restructured surface of fluorine-containing amorphous SiO2 following exchange of 1.4 oxygen atoms per nm² for 2 F apiece, surface unit cell of 1.45 nm² / r²SCAN+rVV10 (remark: one patch of a glass that a learned potential made) / energy of the highest occupied electronic state in the slab's upper half, with the vacuum level at zero: -9.33 eV / conduction band minimum of the slab's upper half relative to vacuum: -2.44 eV
rearranged model of F-containing a-Al2O3 with HF adsorbed at an areal density of 0.9 nm⁻², surface unit cell of 1.11 nm² / r²SCAN+rVV10 (remark: a rebuilt layer, which a real surface needn't reach; one patch of a glass that a learned potential made) / energy of the highest occupied electronic state in the slab's upper half, with the vacuum level at zero: -8.86 eV / conduction band minimum of the slab's upper half relative to vacuum: -3.25 eV
Si0.5Ge0.5(100)-(2×1), with one Cl on each dimer atom, after adsorbing 6.5 O per nm², 1.23 nm² cell / r²SCAN+rVV10 (remark: a rebuilt layer, which a real surface needn't reach; one random arrangement of the alloy; this method missed its lab check on level shifts) / energy of the highest occupied electronic state in the slab's upper half, with the vacuum level at zero: -6.09 eV / conduction band minimum of the slab's upper half relative to vacuum: -4.63 eV
β-Si3N4(0001) with 6.0 OH and 6.0 NH per nm², in which F has replaced 2.0 OH per nm², surface unit cell of 1.50 nm² / r²SCAN+rVV10 (remark: the starting surface has a lower form) / energy of the highest occupied electronic state in the slab's upper half, with the vacuum level at zero: -6.58 eV / conduction band minimum of the slab's upper half relative to vacuum: -1.25 eV
rearranged m-HfO2(001) slab with HBr adsorbed on the bare surface at an areal density of 2.8 nm⁻², surface unit cell of 1.05 nm² / r²SCAN+rVV10 / energy of the highest occupied electronic state in the slab's upper half, with the vacuum level at zero: -7.42 eV / conduction band minimum of the slab's upper half relative to vacuum: -3.34 eV
OH/H2O-terminated GaN(0001) (3:1, one ligand on every top Ga) after HCl adsorption at 5.7 nm⁻², surface unit cell of 1.05 nm² / r²SCAN+rVV10 (remark: a rebuilt layer, which a real surface needn't reach; the polar slab has an unscreened field; the starting surface has a lower form) / energy of the highest occupied electronic state in the slab's upper half, with the vacuum level at zero: -7.31 eV / conduction band minimum of the slab's upper half relative to vacuum: -3.69 eV
AlN(10-10), with one OH on each top Al and one H on each top N, after replacing 6.5 OH per nm² by Cl, surface unit cell of 0.93 nm² / r²SCAN+rVV10 (remark: the starting surface has a lower form) / energy of the highest occupied electronic state in the slab's upper half, with the vacuum level at zero: -7.04 eV / conduction band minimum of the slab's upper half relative to vacuum: -2.72 eV
hydroxylated wurtzite ZnO(0001) (5.6 bridging OH/nm²) with 3.7 OH/nm² exchanged for Cl, surface unit cell of 1.08 nm² / r²SCAN+rVV10 (remark: the polar slab has an unscreened field) / energy of the highest occupied electronic state in the slab's upper half, with the vacuum level at zero: -6.59 eV / conduction band minimum of the slab's upper half relative to vacuum: -4.88 eV
rearranged model of OH-containing a-InGaZnO4 with HF adsorbed at an areal density of 3.4 nm⁻², surface unit cell of 1.16 nm² / r²SCAN+rVV10 (remark: a rebuilt layer, which a real surface needn't reach; one patch of a glass that a learned potential made) / energy of the highest occupied electronic state in the slab's upper half, with the vacuum level at zero: -7.00 eV / conduction band minimum of the slab's upper half relative to vacuum: -4.70 eV
InP(110) + 4.1 H/nm² (adsorbed on the bare surface), surface unit cell of 1.47 nm² / HSE06//r²SCAN+rVV10 (remark: r2SCAN+rVV10 missed its lab check on level shifts) / energy of the highest occupied electronic state in the slab's upper half, with the vacuum level at zero: -5.51 eV / conduction band minimum of the slab's upper half relative to vacuum: -3.56 eV
Cl-substituted rutile TiO2(110) (initially bare, 0.9 O/nm² replaced, 2 Cl per O), surface unit cell of 1.15 nm² / HSE06//r²SCAN+rVV10 (remark: a rebuilt layer, which a real surface needn't reach; sensitive to the slab's thickness) / energy of the highest occupied electronic state in the slab's upper half, with the vacuum level at zero: -8.84 eV / conduction band minimum of the slab's upper half relative to vacuum: -5.21 eV
rearranged, otherwise clean β-Ga2O3(010) slab with HCl adsorbed at an areal density of 5.1 nm⁻², surface unit cell of 1.37 nm² / HSE06//r²SCAN+rVV10 (remark: a rebuilt layer, which a real surface needn't reach) / energy of the highest occupied electronic state in the slab's upper half, with the vacuum level at zero: -8.64 eV / conduction band minimum of the slab's upper half relative to vacuum: -3.69 eV
Si(100)-(2×1), with one Cl on each dimer atom, 1.18 nm² cell / HSE06//r²SCAN+rVV10 / energy of the highest occupied electronic state in the slab's upper half, with the vacuum level at zero: -6.52 eV / conduction band minimum of the slab's upper half relative to vacuum: -4.80 eV
restructured fluorinated (-111)-oriented monoclinic ZrO2 surface with F, after exchanging 3.0 × 10¹⁴ O atoms/cm² for 2 F apiece, surface unit cell of 1.33 nm² / HSE06//r²SCAN+rVV10 (remark: a rebuilt layer, which a real surface needn't reach) / energy of the highest occupied electronic state in the slab's upper half, with the vacuum level at zero: -10.12 eV / conduction band minimum of the slab's upper half relative to vacuum: -4.36 eV